Computed values

formula, space group, case, functional, remark, result
reaction MoO2(acac)2* → MoO2(acac)* + acac* on Mo(321) precovered with 5.4 CO per nm², -, "1.67 nm² cell, acac: acetylacetonate", RPBE//rev-vdW-DF2, "the surface itself rearranges; the layer rearranges into a higher form than its reference, and a lower one may exist; DFT didn't follow the whole path", "E_TS − E_IS, with the adsorbed reactant as initial state 0.84 eV; energy of the activated complex relative to the reactant in the gas phase -0.33 eV"
N2 on (111)-oriented rhodium with a preadsorbed MeCp density of 1.9 × 10¹⁴ cm⁻², -, 1.57 nm² cell, r2SCAN+rVV10//rev-vdW-DF2, the same calculation in rev-vdW-DF2 missed its lab check on clean surfaces; the slab's lower magnetic state isn't used, adsorption energy E_ads (negative = bound) -0.75 eV
amorphous ternary oxide containing gallium and zinc in a mole ratio of 2 to 1, -, "O atom (bonded to 3 Ga; 3.72 Å from the defect) at interstitial H (charge +1; as a hydroxyl; nearest metals Ga at 2.4 Å, Zn at 2.5 Å, Ga at 2.6 Å, Ga at 3.0 Å and Ga at 3.1 Å)", r2SCAN, such values missed their lab check; a learned potential made the glass, ¹⁷O quadrupolar coupling constant C_Q 6.14 MHz; EFG tensor asymmetry 0.69
hafnium zirconate (HfZrO4), Pc, "Y–La complex (Y_{Hf}–La_{Hf}), an ordered alloy, in its lowest form at each charge", DD-r2SCAN, not checked against measurements, lowest eigenvalue of the elastic dipole tensor in charge state 0 (positive for lattice expansion) 24.7 eV; median of the three elastic dipole tensor eigenvalues for the defect with charge 0 (positive when the crystal tends to expand) 28.0 eV; largest principal value of the elastic dipole tensor in charge state 0 (positive for lattice expansion) 32.5 eV
clean Ta(110), -, "Cl atom (in Cl3Ta; bonded to Ta) of reacted TaCl5 (split into Cl3Ta (on Ta) and 2 × Cl (on Ta)), coverage 0.81 per nm²", r2SCAN ΔSCF on r2SCAN+rVV10 geometries, "its lab check passed, but had no case like this; other products may be lower", Cl 2p3/2 core-level binding energy relative to E_F (calibrated against one experimental peak) 198.63 eV
homogeneous gas-phase protolytic reaction between GeHI3 and HI producing GeI4 and H2, -, -, CCSD(T)//ωB97X-D3(BJ), "the same calculation in ωB97M-V missed its lab check on activation energies; its basis overbinds saddles with such heavy atoms, so the barrier is probably too low", "ΔH‡ (298 K, singlet path, vs. separated reactants) 179.3 kJ/mol"
"reconstructed, initially clean β-Si3N4(0001) surface with 2.7 adsorbed Cl atoms per nm²", -, "reaction HCl(g) → Cl(surface) + 1/2 H2(g), 1.50 nm² cell", r2SCAN+rVV10, "not checked against measurements; a rebuilt layer, which a real surface needn't reach; its edge-sharing tetrahedra may be unusually reactive", "coverage-averaged reaction energy, 0 → this coverage -1.39 eV"
Mo(CO)6 adsorbed on α-cristobalite SiO2(101) with 4.9 F per nm², -, "coverage 0.61 per nm², intact", ωB97M-V//r2SCAN+rVV10, not checked against measurements, adsorption energy (negative if bound) -0.53 eV
amorphous Ga-Zn oxide (Ga:Zn = 5:1), -, "Ga atom (with a share of the trapped electrons; neighbours O at 1.84, 1.92 and 1.98 Å; nearest metal Ga at 2.40 Å; 1.66 Å from the defect) at an O vacancy holding one H (charge -1; as H on metal; the missing O was bonded to 3 Ga; nearest metals Ga at 1.6 Å, Ga at 1.7 Å, Ga at 2.1 Å, Ga at 3.2 Å and Ga at 3.6 Å)", LAK ΔSCF on r2SCAN geometries, "not checked against measurements; a learned potential made the glass; metals trap two of the electrons; without the cell's charged background, about 0.2 eV higher per unit of positive charge", Ga 2p BE shift vs. mean Ga BE of the defect-free film -0.25 eV
bare (010) face of beta-Ga2O3, -, "surface Ga atom (bonded to 3 O, and to F of the adsorbate; 0.1 Å below the adsorbate-free surface's top heavy atom) beside reacted hexafluorobutadiene (split into F (on Ga) and C4F5 (on Ga and O)), coverage 0.73 per nm²", r2SCAN+rVV10, "the surface is metastable, as it has a lower form; other products may be lower", min. Ga-O bond distance 1.81 Å; Ga-O bond length (max) 1.88 Å; interatomic distance of the Ga-F bond (substrate to adsorbate) 1.77 Å
perovskite BaTiO3 with 2 Ba replaced by Ca and 2 Ti by Zr in a supercell of 8 formula units, -, "one quasi-random cell, stress-free, space group Cm, pseudocubic axes a ≤ b ≤ c", r2SCAN+rVV10, not checked against measurements; its symmetry isn't settled; includes local shifts around the defects, polar displacement parallel to a averaged over titanium sites 0.057 Å; average polar displacement of Ti along b 0.057 Å; mean polar off-centring of titanium along the c axis 0.222 Å
dinickel silicide (Ni2Si), Pnma, Si-site Y (Y_{Si}), optB86b-vdW on r2SCAN geometries, not checked against measurements, solution energy of Y relative to bulk Y and bulk Si 1.74 eV